Within PBEsol ΔSCF on r2SCAN+rVV10 geometries, a C atom (in C10H10LaO3; bonded to H, 2 C and La; C-C 1.41 to 1.42 Å, C-La 2.83 Å; one of 5 alike) of the adsorbed product of the step O-La(C5H5)2* + O3 → O-La(C5H5)(C5H5O3)* (earlier: LaCp3 binds at O-H and loses Cp as CpH) on OH-terminated α-cristobalite SiO₂(101) bearing 4.9 single Si–OH groups per square nanometer (0.61 nm⁻² coverage) (remark: not checked against measurements; the product may have lower forms) is found to have a core-level C 1s binding-energy shift (relative to C bonded to H, 2 C and La in gaseous LaCp3) of -0.40 eV.

Within DFT (r2SCAN), diffusion of interstitial boron in hexagonal molybdenum monophosphide (space group P-6m2, no. 187) (at the highest-energy transition state for diffusion along [001], B coordinated by 3 Mo and 3 P) (remark: rough, from a coarse k-mesh) is found to have a relaxation volume of 7.3 Å³.

Within r2SCAN + Landauer transport, P at the Σ9 (114)[1-10] symmetric tilt grain boundary in bcc W (interstitial, 4.69 solute atoms per nm²) (remark: this method missed its lab check on pure metals' clean boundaries; the solute changed the boundary's structure; may not be converged) is found to have a specific resistance added to the clean boundary's of 0.59 fΩ m², a specific resistance of 1.92 fΩ m², a mean electron reflection probability of 62.5 % and a Landauer conductance per area of 0.3259 ×10¹⁵ S/m².

A surface N atom (bonded to 2 Si, and to Al of the adsorbate; 0.3 Å below the adsorbate-free surface's top heavy atom) beside intact adsorbed AlMe2(OiPr) on adsorbate-free β-Si₃N₄(0001) (0.67 nm⁻² coverage) was studied in r2SCAN on r2SCAN+rVV10 geometries (remark: the surface is metastable, as it has a lower form; at best metastable, as a reacted form is lower), where its Bader charge of N (ground state) equals -2.30 e and its Bader charge of N (with the core hole, counting its charge) equals -1.70 e.

Within HSE06 on r2SCAN geometries, a Ga atom (bonded to 4 O; 3.34 Å from the defect) at an O vacancy (charge +2; the missing O was bonded to 3 In and 1 Ga; nearest metals In at 2.1 Å, Ga at 2.4 Å, In at 2.5 Å, In at 2.7 Å and Ga at 3.3 Å) in amorphous In-Ga-O with In:Ga = 3:1 (remark: such values missed their lab check; a learned potential made the glass) is found to have a quadrupole coupling C_Q of ⁷¹Ga of 11.1 MHz.

Within HSE06 at r2SCAN's lattice, substitutional tantalum on the hafnium site neighboring a hydrogen interstitial defect in ferroelectric orthorhombic hafnium(IV) oxide (charge state 0, C1 symmetry) is found to have a bond length H-Ta (at the defect) of 1.761 Å.

Within ωB97M-V/SMD//B3LYP-D4, the aqueous cleavage of the Ge-Ge bond of Ge(GeH₃)₂(OH)-GeH₃ (a cluster model of germanium) by HF with H₃O⁺ (3 more waters included explicitly, 1 mol dm⁻³ etchant with its components already associated, proceeds associatively) (remark: this method missed its lab check; ωB97M-V's barriers for Ge and SiGe are far above those from measured etch rates) is found to have a Gibbs energy barrier at 25 °C (largest rise from the reactants or any minimum reached first) of 147.0 kJ/mol and a log10 of the Eyring rate per bond in s⁻¹ (25 °C, 1 mol/L of preassociated etchant) of -13.0.

A surface Zr atom (bonded to 6 O, and to O of the adsorbate; 1.4 Å below the adsorbate-free surface's top heavy atom) beside reacted SiMe3(OMe) (split into C3H9Si (on O) and CH3O (on Zr)) on bare monoclinic-phase ZrO₂ (-111) substrate (0.75 nm⁻² coverage) was studied in r2SCAN on r2SCAN+rVV10 geometries (remark: other products may be lower), where its Bader charge of Zr (ground state) equals 2.65 e and its Bader charge of Zr (with the core hole, counting its charge) equals 2.69 e.

Within r2SCAN+rVV10, the Ag monomer on monolayer WS₂ is found to have a distance to the nearest S atom (at the easiest hop's saddle) of 2.70 Å, a height above the clean surface's outermost atom (at the easiest hop's saddle) of 2.17 Å, a Bader charge (at the easiest hop's saddle) of 0.18 e and a magnitude of its Hirshfeld spin moment (at the easiest hop's saddle) of 0.57 μB.

The reaction Ag* + CO(g) → Ag(CO)* at a top Ag atom (originally bonded to 4 Cl) on (100)-oriented AgCl surface (surface area of 1.81 nm² per cell) was studied in HSE06-D3(BJ)//r2SCAN+rVV10 (remark: not checked against measurements; the whole slab distorted, so it may not be the real surface), where its reaction energy of the ligand's uptake equals -0.42 eV.

An ordered monolayer of the aminosilane C8H21NSi (O-H* + R-SiMe2(NMe2) → O-SiMe2R* + HNMe2, R = butyl) on 4H-SiC(0001), with one OH on each top Si atom (2.04 molecules per nm², 1 per cell) was studied in BEEF-vdW on rev-vdW-DF2 geometries (remark: not checked against measurements; on the hexagonally stacked one of this polytype's two terraces), where its reaction energy per molecule (from the uncoated surface and the gas, negative if favourable) equals -0.37 eV.

Within HISS, near-interfacial V_O defect with one N atom added, a-HfO₂ on a-SiO₂ (2.7 Å into the a-HfO₂ from interface 1) (remark: one site in one model; a metastable level in HSE06; the defect moves or rebonds away from this site; includes a wider rearrangement of the stack; the same calculation in HSE06 missed its lab check) is found to have a transition level above valence band of amorphous HfO2 (+3/+2) of 2.25 eV and a transition level above valence band of amorphous HfO2 (+2/+1) of 1.91 eV.

Within DD-RSH-CAM, Na on Zr's site in HfZrO4 (space group P21) (an ordered alloy) is found to have a highest stable charge of 1 e and a lowest stable charge of -3 e.

the reaction SiBr3N(CH3)2* → N(CH3)2* + SiBr3* on Si-terminated ZrSi2(021) (axes c < a < b) was studied in RPBE//rev-vdW-DF2 (remark: only an estimate, as no saddle converged; the reactant is unbound in this method, so this means little), where its activation barrier from the adsorbed reactant equals 1.55 eV.

Within rev-vdW-DF2, atomic Cl adsorbed on Ni/Si-terminated NiSi(111) precovered with 1.7 CH₂CHCH₂ per nm² (in-plane cell area 1.16 nm²) (remark: this method missed its lab check on clean surfaces) is found to have an adsorption energy (negative if bound) of -3.91 eV and a change in adsorption energy from the clean surface (positive if weaker) of -0.07 eV.

An O atom (neighbours Ga at 1.90 Å (which has 4 O), Zn at 1.95 Å (4 O), In at 2.13 Å (4 O); 2.39 Å from the defect) at an O vacancy with one H 3.1 Å away (charge 0; as H on metal; the missing O was bonded to 1 In, 1 Ga and 2 Zn; the metals nearest to the vacant site are Zn at 1.9 Å, In at 2.2 Å, In at 2.4 Å, Ga at 2.7 Å and Ga at 3.4 Å) in amorphous oxide with a metal composition of In:Ga:Zn = 4:2:3 was studied in LAK on r2SCAN geometries (remark: a learned potential made the glass; it may ionize in a larger cell; this form is never the stable one in HSE06), where its net s spin on the atom (in its PAW sphere) equals 0.005 electrons and its net p spin on the atom (in its PAW sphere) equals 0.044 electrons.